First-principles data

PBEsol run on W7Mo (Pm-3, cubic), Pb-on-Mo substitution (Pb(Mo)), doped with 25% lead finished: lattice constant a = 5.049 Å, mean distance from the doped site to its 12 nearest neighbours = 2.891 Å, change in volume per atom = 1.070 %
PBE run on GeSi3 (R-3, rhombohedral) finished: lattice constant a = 9.571 Å, lattice constant c = 5.836 Å, density = 3.376 g/cm³, mean distance to the nearest neighbour = 2.371 Å, mean distance from Ge to its 4 nearest neighbours = 2.469 Å
PBEsol run on Mg2Zn2S3Se (P3m1, trigonal), Sb-on-Se substitution (Sb(Se)), ε_biaxial = +1.6%, strain plane (0001) in the ordered-cell basis, doping level 1/4 finished: lattice constant a = 4.007 Å, lattice constant c = 12.87 Å, mean distance from the doped site to its 4 nearest neighbours = 2.572 Å, change in volume per atom = 1.311 %
PBEsol run on Ba3ZrSn2O9 (P-3m1, trigonal) finished: lattice constant a = 5.854 Å, lattice constant c = 7.172 Å